Computed values

At the r²SCAN level, InAu$_4$Sc$_2$Mg (R-3m) shows a lattice constant a of 4.726 Å and a lattice constant c of 23.29 Å.
At the PET-OMAD-S (machine-learned potential) level, RhZrMg (P4/nmm) shows a lowest optical phonon at the zone centre (negative if imaginary) of 90.07 cm⁻¹.
At the EAM (force field) level, Ag$_6$Pd$_7$ (R-3m) shows a shear modulus (Hill average) of 31.41 GPa, a Young's modulus (Hill average) of 87.61 GPa, an elastic constant C11 of 198.2 GPa, an elastic constant C12 of 118.2 GPa, an elastic constant C13 of 100.8 GPa and an elastic constant C33 of 209.2 GPa.
According to HSE06, the (001) surface of Cs2IrOCl5 (Cmcm) (4.3 Å film) has a surface energy of 0.1 J/m².
According to MS2, the (11-20) surface plane of AlGaPAs (P3m1) (7.8 Å thick film) (remark: doubtful: it includes the strain energy of another functional's geometry) has a surface energy of 0.8 J/m².
According to PBEsol, SnCa$_2$Ba$_4$GeTe$_8$ (C2/m) has an energy of mixing from Ba2CaSnTe4 and Ba2CaGeTe4 in the P2/m structure of 1.938 meV/atom.
According to r²SCAN+D3(BJ), a sheet of SnZrS$_3$Se (Cm) (1 monolayer) has an energy of formation of -1.0 eV per atom.
At the HSE06 level, the (001) surface plane of YSeO$_3$F (P2$_1$/c) (3.5 Å thick film) shows a surface energy of 0.3 J/m².
According to LDA, the (100) surface plane of epsilon-SnAg$_3$ (Pmmn) (4.8 Å thick film) (remark: doubtful) has a work function of 4.8 eV.
At the mBEEF level, the (010) surface plane of Cd$_5$SSe$_2$Te$_2$ (Cm) (8.8 Å thick film) shows an electron affinity of 4.1 eV.
At the r²SCAN level, the (101) surface plane of Au$_4$PtSc$_5$ (P4/mmm) (6.6 Å thick film) shows a density of states within about 0.2 eV of the Fermi level of 0.714 states/eV per atom.
According to GAM, Ti$_{11}$Sb$_5$ (C2) has a density of states within about 0.4 eV of the Fermi level of 1.049 states/eV per atom.
At the PBEsol level, the (110) surface plane of Ni$_4$PdPt$_3$ (P4mm) (3.8 Å thick film) shows a net moment of 0.5 μB per atom.
At the r²SCAN level, a neutral Ti-on-Nb antisite in TiNbZn4 (F-43m) (24-atom cell, from the pure elements) shows a defect formation energy of -0.2 eV.
At the HSE06 level, Al$_4$NP$_2$As (Cm) shows a calculated widest gap near the Fermi level of 0.952 eV and a calculated gap between filled and empty levels of 0.952 eV.
At the HSE06 level, RbCs$_2$AsF$_6$ (Fm-3m) shows a calculated widest gap near the Fermi level of 5.752 eV and a calculated gap between filled and empty levels of 5.752 eV.
At the PBEsol level, a neutral palladium-site vacancy (site 3 of 5) in Pd$_{12}$NbSc$_3$ (P4/mmm) (32-atom supercell) shows a density of states within about 0.4 eV of the Fermi level of 0.411 states/eV per atom.
At the r²SCAN level, the (110) surface plane of CdLi$_2$Sb (Fm-3m) (9.5 Å thick film) shows a mean distance to the nearest neighbour of 2.934 Å, a distance between the film's outermost nuclei of 7.763 Å and a shortest distance between two atoms of 2.923 Å.
According to r²SCAN, the (11-20) surface plane of CuCo$_3$ (R-3m) (4.9 Å thick film) has a net moment of 1.4 μB per atom.
According to PBEsol, the (100) surface plane of PdLa$_3$Ge$_3$ (Imm2) (10.6 Å thick film) has a surface energy of 1.1 J/m².
At the HSEsol level, a (11-20) film of Ag$_3$Pt (~8 Å thick ({110} of the parent cubic lattice), outermost Ag replaced by Mg) shows a calculated band gap of 0.0 eV.
According to HSE06, the (311) surface of diamond cubic Si (Fd-3m) (13.1 Å film, hydrogen-capped) has a distance between the film's outermost nuclei other than H of 11.84 Å and a shortest distance between two atoms other than H of 2.344 Å.
At the r²SCAN level, Ca substituting for Mg in MgRh2Pt (P4/mmm) (1 in 8) shows a substitution energy of 0.5 eV.
According to HSE06, the (010) surface of TaNb2Mo2Si10 (Fmmm) (8.0 Å film) has a work function of 4.3 eV.